Calculated properties

| compound | symmetry | case | method | remark | formation energy [eV/atom] |
|---|---|---|---|---|---|
| As$_2$B$_2$GaN | P3m1, #156 | - | SevenNet-0 (machine-learned potential) | - | -0.1 |
| CrTa$_7$ | C2/m, #12 | - | PET-OMat-S (machine-learned potential) | - | 0.0 |
| InGaCdO4 | R3m | - | rVV10 | doubtful: it includes the strain energy of another functional's geometry | -1.6 |
| MoTa$_2$Ti | P4$_2$/mmc, #131 | - | PET-MAD-S 1.6 (machine-learned potential) | - | -0.1 |
| Cu$_2$SeTe$_2$Ti | Cmc2$_1$, #36 | - | r2SCAN | - | -0.5 |
| HfS$_4$Ti | I-4, #82 | - | PET-MAD-S 1.6+D3(BJ) (machine-learned potential) | - | -1.4 |
| Pd$_3$RuTe$_6$ | Cm, #8 | - | PBEsol | - | -0.2 |
| Cd$_3$Mg$_3$Se$_2$Te$_4$ | Cm, #8 | - | HSE06 | - | -0.9 |
| BaCrSe$_3$ | Pm-3m, #221 | - | PBEsol | not the ground state | -0.9 |
| CdCuMg$_3$Si$_2$Zn$_2$ | Amm2, #38 | - | r2SCAN | - | 0.0 |
| CsO$_4$Rb$_2$Re | P-42c, #112 | - | SevenNet-0 (machine-learned potential) | - | -1.6 |
| BiGeSbSe$_4$ | - | isolated sheet | PBEsol | - | -0.3 |
| GdSb2 | P4/nmm | - | PET-OMat-S (machine-learned potential) | - | -0.7 |
| AgScSe$_2$ | P3m1, #156 | - | RPA@r2SCAN | doubtful: it includes the strain energy of another functional's geometry | -1.2 |
| Al$_2$Fe$_2$Ir$_2$NiTi | P-4m2, #115 | - | WC | not the ground state | -0.5 |
| Co$_3$Fe$_5$NiPt | P4mm, #99 | - | r2SCAN | doubtful: it includes the strain energy of another functional's geometry | -0.1 |
| Al$_8$Sn | I4/mmm, #139 | - | LDA | - | 0.1 |
| La2AgGa | Fm-3m | - | SG4 | - | -0.4 |
| CuIr$_2$LiO$_6$ | R3, #146 | - | PBEsol | - | -0.9 |
| BaS$_6$Ta$_2$ | C2/m, #12 | - | PET-OMat-S (machine-learned potential) | - | -1.1 |
| Co$_3$MoW$_2$ | Pmm2, #25 | - | AM05 | doubtful: it includes the strain energy of another functional's geometry | 0.1 |
| BiCeTe | P4/nmm, #129 | - | r2SCAN | - | -1.3 |
| AuGe$_3$Sc$_2$ | P3m1, #156 | - | PET-MAD-S 1.6 (machine-learned potential) | - | -0.5 |
| HgScAu | P63/mmc | - | MACE-MPA-0 (machine-learned potential) | - | -0.6 |
| AlHfZr | P6$_3$/mmc, #194 | - | r2SCAN | - | -0.3 |
| BiCa$_2$O$_6$Sb | R-3, #148 | - | r2SCAN | - | -2.3 |
| PdPt$_3$S$_8$ | R-3m, #166 | - | rev-vdW-DF2 | - | -0.4 |
| Pb$_4$S$_6$SeSn$_3$ | Cm, #8 | - | r2SCAN | - | -0.6 |
| FeGaNiTi | F-43m, #216 | - | PBEsol | not the ground state | -0.5 |
| HfPb$_4$S$_{12}$Zr$_3$ | Pm, #6 | - | PBEsol | - | -1.2 |
| CdGe$_2$MgO$_4$ | Pmm2, #25 | - | MACE-MPA-0 (machine-learned potential) | - | -1.5 |
| Cu$_5$Hg | P4/mmm, #123 | - | LDA | - | 0.0 |